Crystal; System; Theory; Remark; Result
reaction HCl* → Cl* + H* on Si-terminated MnP-type RhSi(011) (axes b < a < c) precovered with 15.2 F per nm²; surface cell area 1.58 nm²; RPBE//rev-vdW-DF2; "the surface itself rearranges; the layer rearranges into a lower form than its reference; an adsorbed state may be short-lived; the layer has a lower arrangement that the search missed; may include a further rebuilding of the surface; the layer is metastable; only an estimate, as no saddle converged; a reactant or product has no intact minimum"; transition-state energy relative to the separately adsorbed products 0.89 eV
N on O's site near the interface of monoclinic HfO2(001) on amorphous SiO2; 0.5 Å from interface 2 on the monoclinic HfO2 side, 2 Hf + 1 Si neighbours; HSE06; "one site in one model; this method missed its lab check"; A_iso(14N) of the atom with the highest spin population, q = +2 23.2 MHz